DFT results

NbV2P (Cmcm) (-1% biaxial strain in the (001) plane) was studied in optPBE-vdW, where its density of states within about 0.2 eV of the Fermi level equals 0.601 states/eV per atom.
Mn3Co2PtNi2 (Fmmm, no. 69) was studied in DFT (PBEsol) (remark: doubtful), where its density equals 10.83 g/cm³, its mean distance to the nearest neighbour equals 2.507 Å, its lattice constant a equals 7.065 Å, its lattice constant b equals 7.116 Å, its lattice constant c equals 7.262 Å and its mean distance from the Mn site to its 12 nearest neighbours equals 2.527 Å.
CdZrN2 (P3m1) (on the lattice of ZnZrN2) was studied in vdW-DF3-opt1, where its mean electron effective mass equals 0.42 m_e.
Within DFT (PBEsol), FeIr3Ni2 (Cmmm, no. 65) is found to have a longitudinal speed of sound in a polycrystal of 5.462 km/s, a transverse speed of sound in a polycrystal of 3.027 km/s and an elastic Debye temperature of 434.1 K.